DFT results

- gas-phase abstraction Ni(tmeda)Cl2 + H → Ni(CH3N(CH2)CH2CH2N(CH3)CH3)Cl2 + H2, tmeda: tetramethylethylenediamine: PW6B95-D3(BJ)//ωB97X-D3(BJ) (remark: the same calculation in ωB97M-V missed its lab check on activation energies; spin-contaminated) activation enthalpy at 298 K (from separated reactants, doublet path) 41.3 kJ/mol
- gas-phase reaction BH2Br → BBr + H2: ωB97M(2)//PBE0-D3(BJ) (remark: the same calculation in ωB97M-V missed its lab check on main-group barriers) activation enthalpy at 298 K (one step) 384.8 kJ/mol
- formation of Co(SiH3)2(CO)3 from Co(CO)3 and Si2H6 by gas-phase oxidative addition: PW6B95-D3(BJ)//ωB97X-D3(BJ) (remark: the same calculation in ωB97M-V missed its lab check on activation energies) activation enthalpy at 298 K (from separated reactants, doublet path) -25.1 kJ/mol
- gas-phase reaction AlH2Me → AlH + CH4: r²SCAN-D4//PBE0-D3(BJ) (remark: not checked against measurements) activation enthalpy at 298 K (one step) 286.1 kJ/mol
- gas-phase reaction VEt4 + H2O → VEt3(OH) + C2H6: ωB97M-V//PBE0-D3(BJ) (remark: not checked against measurements; the barrier from the reactants' complex may be much higher) activation enthalpy at 298 K (one step, from separated reactants) 34.0 kJ/mol, Gibbs energy of activation at 298 K and 1 bar (one step, from separated reactants) 84 kJ/mol, Gibbs energy of activation at 500 K and 1 bar (one step, from separated reactants) 117 kJ/mol, Gibbs energy of activation at 700 K and 1 bar (one step, from separated reactants) 149 kJ/mol
- gas-phase reaction HfCpCl3 + Si(OH)2(OSiH3)2 → Hf(OSi(OH)(OSiH3)2)Cl3 + CpH, second reactant: a molecular model of a geminal silanol; surface modeled: silica: PBE0-D3(BJ)//ωB97X-D3(BJ) (remark: not checked against measurements; another of the model's groups binds in the highest saddle, which may lie too low; part of the path wasn't followed, so the barrier may be higher) activation enthalpy at 298 K (from separated reactants, singlet path) 34.9 kJ/mol
- the gas-phase reaction GaBr3 + HF → GaFBr2 + HBr: CCSD(T)//PBE0-D3(BJ) (remark: not checked against measurements; the saddle lies below the separated products; the barrier from the reactants' complex may be much higher) activation enthalpy at 298 K (one step, from separated reactants) 26.2 kJ/mol
- gas-phase reaction Pt(MeCp)(CH3)3 → Pt(CH3)2 + cyclo[C(CH3)CH(CH3)CHCHCH]: r²SCAN+rVV10//PBE0-D3(BJ) (remark: the same calculation in ωB97M-V missed its lab check on main-group barriers) activation enthalpy at 298 K (one step) 190.2 kJ/mol
- gas-phase reaction GaH2(iPr) → GaH + C3H8: ωB97M(2)//PBE0-D3(BJ) (remark: not checked against measurements) activation enthalpy at 298 K (one step) 229.2 kJ/mol
- gas-phase reaction Cu(dmap)2 → CuH(dmap) + CH3N(CH3)CH2C(CH3)O, dmap: 1-dimethylamino-2-propoxide: ωB97M(2)//PBE0-D3(BJ) (remark: the same calculation in ωB97M-V missed its lab check on main-group barriers; the saddle lies below the separated products) activation enthalpy at 298 K (one step) 150.0 kJ/mol
- gas-phase reaction MoOF4 + SiF(OH)(OSiH3)2 → Mo(OSiF(OSiH3)2)(OH)F4, second reactant: a molecular model of a silanol beside a fluoride; surface modeled: silica: PBE0-D3(BJ)//ωB97X-D3(BJ) (remark: not checked against measurements) activation enthalpy at 298 K (from separated reactants, singlet path) 79.5 kJ/mol
- gas-phase reaction AlMe2(NHiPr) → AlMe2(NH2) + propene: PBE0-D3(BJ) (remark: not checked against measurements) activation enthalpy at 298 K (one step) 291.1 kJ/mol, activation entropy at 298 K and 1 bar (one step) -6 J/(mol K)
- gas-phase ligand-exchange reaction GaF3 + SiH2Cl2 → GaClF2 + SiH2ClF: PW6B95-D3(BJ)//ωB97X-D3(BJ) (remark: not checked against measurements) activation enthalpy at 298 K (from separated reactants, singlet path) -35.0 kJ/mol
- the gas-phase reaction Ir(hfac)(CO)2 + H2 → IrH(CO)2 + Hhfac, hfac: hexafluoroacetylacetonato: CCSD(T)//ωB97M-V (remark: not checked against measurements; the saddle lies below the separated products; oxidative addition wasn't searched) activation enthalpy at 298 K (one step, from separated reactants) 116.2 kJ/mol
- the gas-phase reaction cyclo[C(CH2CH3)CH2CH2CH2CH2CH] → cyclo[C(CH2CH3)CHCH2CH2CHCH] + H2: RPBE//PBE0-D3(BJ) (remark: the same calculation in ωB97M-V missed its lab check on main-group barriers) activation enthalpy at 298 K (one step) 223.5 kJ/mol
- gas-phase reaction Ga(iPr-amd)3 + H2O → Ga(OH)(iPr-amd)2 + HiPr-amd, iPr-amd: N,N'-diisopropylacetamidinato: PBE0-D3(BJ) (remark: not checked against measurements; the barrier from the reactants' complex may be much higher) activation enthalpy at 298 K (one step, from separated reactants) 26.4 kJ/mol, activation entropy at 298 K and 1 bar (one step, from separated reactants) -169 J/(mol K)
- gas-phase reaction cyclo[CH(SiH3)CHCHCHCH] → cyclo[C(SiH2)CHCHCHCH] + H2: ωB97M-V//PBE0-D3(BJ) (remark: this method missed its lab check on main-group barriers) activation enthalpy at 298 K (one step) 311.4 kJ/mol
- gas-phase reaction Si(CH3)3(OCH3) + HOSiH2OSiH2OH → Si(CH3)3(OSiH2OSiH2OH) + CH3OH, second reactant: a molecular model of a pair of neighbouring silanols; surface modeled: silica: r²SCAN-D4//ωB97X-D3(BJ) (remark: not checked against measurements; a proton relay through the neighboring OH wasn't searched, and can be far lower) activation enthalpy at 298 K (from separated reactants, singlet path) 85.1 kJ/mol
- the gas-phase ligand exchange SiH2Cl2 + AlI3 → SiHCl2I + AlHI2: PBE0-D3(BJ)//ωB97X-D3(BJ) (remark: not checked against measurements; the saddle lies below the separated products) activation enthalpy at 298 K (from separated reactants, singlet path) 58.4 kJ/mol
- gas-phase reaction Ir(Me-amd)(cod) + NH3 → Ir(NH2)(cod) + HMe-amd, Me-amd: N,N'-dimethylacetamidinato, cod: 1,5-cyclooctadiene: ωB97M-V//PBE0-D3(BJ) (remark: not checked against measurements; the saddle lies below the separated products; the reactants first form a complex; the barrier from the reactants' complex may be much higher) activation enthalpy at 298 K (one step, from separated reactants) -8.4 kJ/mol, Gibbs energy of activation at 298 K and 1 bar (one step, from separated reactants) 45 kJ/mol, Gibbs energy of activation at 500 K and 1 bar (one step, from separated reactants) 80 kJ/mol, Gibbs energy of activation at 700 K and 1 bar (one step, from separated reactants) 114 kJ/mol
- gas-phase reaction Ge(NEtMe)4 + NH3 → Ge(NH2)(NEtMe)3 + HNEtMe: r²SCAN-D4//PBE0-D3(BJ) (remark: not checked against measurements; the barrier from the reactants' complex may be much higher) activation enthalpy at 298 K (one step, from separated reactants) 116.4 kJ/mol
- the gas-phase reaction Si(NMe2)3(StBu) → Si(NMe2)3(SH) + Me2C=CH2: ωB97M-V//PBE0-D3(BJ) (remark: not checked against measurements) activation enthalpy at 298 K (one step) 222.8 kJ/mol, Gibbs energy of activation at 298 K and 1 bar (one step) 216 kJ/mol, Gibbs energy of activation at 500 K and 1 bar (one step) 213 kJ/mol, Gibbs energy of activation at 700 K and 1 bar (one step) 211 kJ/mol
- the gas-phase reaction GeH3F → GeH2 + HF: PBE0-D3(BJ) (remark: not checked against measurements) activation enthalpy at 298 K (one step) 244.7 kJ/mol, activation entropy at 298 K and 1 bar (one step) 14 J/(mol K)
- the gas-phase reaction SiHCl3 → SiCl2 + HCl: ωB97M-V//PBE0-D3(BJ) (remark: this method missed its lab check on main-group barriers) activation enthalpy at 298 K (one step) 288.9 kJ/mol
- gas-phase reaction BiH2(OtBu) → BiH + tBuOH: ωB97M(2)//PBE0-D3(BJ) (remark: not checked against measurements; the products need a change of spin) activation enthalpy at 298 K (one step) 145.6 kJ/mol
- gas-phase reaction Ni(Me-amd)2 → Ni(CH3NC(CH3)NCH2) + HMe-amd, HMe-amd: N,N'-dimethylacetamidine, Me-amd: N,N'-dimethylacetamidinate: CCSD(T)//PBE0-D3(BJ) (remark: the same calculation in ωB97M-V missed its lab check on main-group barriers; the saddle lies below the separated products; the program warned about an electronic state; a bond opens before this saddle, over an unknown barrier) activation enthalpy at 298 K (one step) 200.3 kJ/mol
- gas-phase reaction SiCl3OCH(CH2N(CH3)2)(CH3) → CH3CHCHN(CH3)CH3 + SiCl3OH: ωB97M(2)//PBE0-D3(BJ) (remark: the same calculation in ωB97M-V missed its lab check on main-group barriers) activation enthalpy at 298 K (one step) 232.6 kJ/mol
- gas-phase reaction SiH3(NCO) → SiH2 + HNCO: ωB97M-V//PBE0-D3(BJ) (remark: not checked against measurements) activation enthalpy at 298 K (one step) 329.1 kJ/mol, Gibbs energy of activation at 298 K and 1 bar (one step) 328 kJ/mol, Gibbs energy of activation at 500 K and 1 bar (one step) 327 kJ/mol, Gibbs energy of activation at 700 K and 1 bar (one step) 325 kJ/mol
- gas-phase reaction ZnCl(OtBu) → ZnCl(OH) + Me2C=CH2: r²SCAN-D4//PBE0-D3(BJ) (remark: not checked against measurements) activation enthalpy at 298 K (one step) 218.1 kJ/mol
- protonolysis reaction NbCl5(g) + H2O2(g) → Nb(OOH)Cl4(g) + HCl(g): r²SCAN-D4//ωB97X-D3(BJ) (remark: the same calculation in ωB97M-V missed its lab check on activation energies) activation enthalpy at 298 K (from separated reactants, singlet path) -2.7 kJ/mol
- the gas-phase reaction Bi(OiPr)3 → Bi(OH)(OiPr)2 + propene: r²SCAN-D4//PBE0-D3(BJ) (remark: not checked against measurements) activation enthalpy at 298 K (one step) 223.0 kJ/mol
- the gas-phase reaction Al(dmap)Cl2 → Al(CH3N(CH2)CH3)Cl2 + CH3CHO, dmap: 1-dimethylamino-2-propoxide: ωB97M-V//PBE0-D3(BJ) (remark: this method missed its lab check on main-group barriers; the saddle lies below the separated products) activation enthalpy at 298 K (one step) 260.0 kJ/mol